Simulation summary

Formula & System & Theory & Remark & Formation energy (charge -1) [eV] \\
\hline
O interstitial in amorphous In-Ga-Zn-O (In:Ga:Zn = 3:2:1) & at a site where it rests at charge 0 as a peroxide ion, with O bonded to In at 2.13 Å, In at 2.27 Å, and O bonded to In at 2.23 Å, In at 2.25 Å, In at 2.34 Å, Fermi level at the conduction band minimum, against ½O2 & r²SCAN & a learned potential made the glass; not checked against measurements, and a related check on crystals missed; a single hole may be bound too weakly; one site in one model & 0.24 \\